First-principles data

H-passivated Si(110) (initially one H per top-layer Si) with HCl added at a coverage of 0.8 nm⁻², recoil ejection of H from the surface, momentum imparted along the outward normal to the topmost atom, H, held to the surface by 1 H-Si bond, 1.25 nm² surface cell at 0 K | HSE06 on r2SCAN geometries (remark: the same calculation in r2SCAN missed its lab check on differences between elements' cohesive energies) | energy to remove a neutral H atom to infinity without relaxation: 3.63 eV
an extra V atom in amorphous Si3N4, charge 0, mean over cells | PBEsol on r2SCAN geometries (remark: not checked against measurements; a learned potential made the glass; the guest binds to a flaw of the glass in some cells; a lower path may be missing) | migration barrier over 10 Å from the lowest-energy site: 3.31 eV
β-SiC, zirconium interstitial migration, path: the lowest for long-range travel, charge +2 | r2SCAN (remark: a change of spin could lower the barrier; a rival form or path lies close; a doubtful electronic state; not checked against measurements) | lowest principal value of the migration dipole tensor, P_saddle − ⟨P_ground⟩ with the ground state averaged over its orientations (positive when it dilates the lattice): -3.4 eV | middle eigenvalue of ΔP = P_saddle − ⟨P_ground state⟩, with ⟨ ⟩ the average over orientations (positive for lattice expansion): 1.3 eV | maximum eigenvalue of the elastic dipole difference P_saddle − ⟨P_gs⟩, with ⟨ ⟩ the average over orientations (positive = expansive): 14.4 eV
IrO₂ [P4₂/mnm], vacancy-mediated lanthanum diffusion, Ir-site substitutional–vacancy pair, vacancy also on the Ir site | r2SCAN (remark: not checked against measurements; a structure wasn't relaxed in its final electronic state; activation energies built on it missed their lab check) | diffusion barrier along [001]: 4.81 eV | upper bound on the barrier to 3D long-range migration, E_m: 5.01 eV | peak energy of the highest impurity–vacancy exchange step, measured from the most strongly bound impurity–vacancy pair: 2.43 eV
PdSi [Pnma], unsupported (001) film with a thickness of 0.61 nm, made, 8 atomic planes, Si termination top and bottom, bulk-truncated d_12(Si–Pd) = 0.73 Å, 300 K, I ∥ [010] | RPBE on rescaled r2SCAN geometries (remark: not checked against measurements) | ballistic conductance per unit width at E − E_F = -0.2 eV: 7.00 G₀/nm | ballistic conductance per unit width at E − E_F = -0.1 eV: 6.95 G₀/nm | ballistic conductance per unit width at E − E_F = +0.1 eV: 5.70 G₀/nm | ballistic conductance per unit width at E − E_F = +0.2 eV: 5.51 G₀/nm
amorphous In-Ga-O with In:Ga = 1:2, Ga atom (neighbours O at 1.85, 1.87 and 1.88 Å; H at 1.60 Å; nearest metal Ga at 3.06 Å; 1.6 Å from the defect) at an O vacancy holding one H (charge +1; as H on metal; the missing O was bonded to 1 In and 2 Ga; nearest metals Ga at 1.8 Å, Ga at 1.9 Å, In at 2.1 Å, Ga at 3.0 Å and Ga at 3.3 Å) | LAK ΔSCF on r2SCAN geometries (remark: not checked against measurements; a learned potential made the glass; without the cell's charged background, about 0.2 eV higher per unit of positive charge) | E_B(Ga 2p) − ⟨E_B(Ga 2p, defect-free film)⟩: 0.30 eV
OsSi [Pm3̄m], unsupported (110) film with a thickness of 3.95 nm, made, 19-layer slab | RPBE on rescaled r2SCAN geometries | electronic density of states at the Fermi energy, N(E_F): 0.246 states/(eV atom)
vapor-phase conversion of TaI₅ to Ta(N(CH₃)₂)I4 by protonolysis with HN(CH₃)₂ (byproduct HI) | ωB97X-D3(BJ) | r(Ta–I) of the reacting bond in the first reactant: 2.61 Å | Mayer bond order (MBO) of the reactive Ta–I bond in the first reactant: 1.26 | Ta partial charge in the first reactant (Hirshfeld scheme): 0.34 e | length of the reacting H–N bond in the second reactant: 1.01 Å | MBO of the reacting H–N bond in reactant 2: 0.98
zinc-blende ZnS, titanium substitutional on zinc (Ti_Zn), spin-polarized, total moment 0 μB at charge state +2 and 1 μB at charge state +1 | r2SCAN (remark: from an extrapolated curve; such barriers missed their lab check, and real ones can be far lower) | classical barrier for electron capture at charge state +2 (configuration-coordinate diagram): 1.96 eV
zircon (ZrSiO₄), defect pair of a fluorine substitutional on oxygen and an aluminum substitutional on silicon (F_O–Al_Si), charge -1, spin 1/2, about Cs symmetry, nucleus: Zr with 7 O at 2.16 to 2.34 Å and 1 F at 2.25 Å, with the most spin | PBEsol on HSE06 geometries (remark: not checked against measurements) | quadrupole interaction constant eQV_zz/h for zirconium-91: -37.1 MHz
AlN, defect pair of a carbon substitutional on nitrogen and a boron substitutional on aluminum (C_N–B_Al), charge +2, Cs symmetry, local vibrational mode: the 2nd highest of 2 | RPBE at r2SCAN's lattice | harmonic frequency ω: 1008 cm⁻¹
isolated Mn_ad on Cu(111) (biaxial tension, ε = 1.5%) | PBEsol (remark: not checked against measurements) | adatom migration barrier for hopping in the most favorable direction: 0.032 eV
Ru(0001)/bcc Ta(110) CSL heterointerface containing S, area per solute 0.76 nm², surface cell ratio 6:5, relative rotation 19.5°, residual Ta strain 0.2% / -1.8% | RPBE (remark: not checked against measurements; an idealized interface, with no sites tried inside the Ta) | impurity segregation energy from substitutional solution in bulk ruthenium, energetically most favourable site (negative if bound): -1.54 eV
OH-terminated α-cristobalite SiO₂(101) bearing 4.9 single Si–OH groups per square nanometer, O atom (in C12H29O4Zr; bonded to C and Zr; one of 3 alike) of reacted Zr(OiPr)4 (turned into C12H29O4Zr (with H from the slab, on O)), coverage = 0.61/nm2 | r2SCAN ΔSCF on r2SCAN+rVV10 geometries (remark: not checked against measurements; other products may be lower) | core-level O 1s binding-energy shift (relative to O bonded to C and Zr in gaseous Zr(OiPr)4): -0.49 eV | initial-state part of the O 1s shift (relative to O bonded to C and Zr in gaseous Zr(OiPr)4): 0.14 eV | final-state (screening) part of the O 1s shift (relative to O bonded to C and Zr in gaseous Zr(OiPr)4): -0.63 eV
GaInZnO₄ [R3m], gadolinium substitutional on indium (Gd_In), ordered crystal model, 1E20/cm3 uncharged defects, 300 K, relaxation-time approx. | PBEsol (partly with r2SCAN force constants) + T-matrix and Boltzmann transport (remark: the same calculation in r2SCAN missed its lab check; the real, disordered material conducts heat much less well) | 50% accumulation frequency of the lattice thermal conductivity: 1.6 THz | phonon mean-free-path threshold below which 50% of heat conduction occurs: 200 nm
GaN, defect pair of a manganese substitutional on gallium and an arsenic substitutional on nitrogen (Mn_Ga–As_N), charge -1, spin 5/2, about C3v symmetry, nucleus: Mn with 3 N at 2.05 Å and 1 As at 2.35 Å, part of the defect and with the most spin | PBEsol on HSE06 geometries (remark: transition-metal guests' couplings missed their lab check; the orbital term is left out, and may be large) | isotropic ⁵⁵Mn HFC a_iso: -62.9 MHz | axial hyperfine constant b(⁵⁵Mn) (A∥ = A_iso + 2b): -2.28 MHz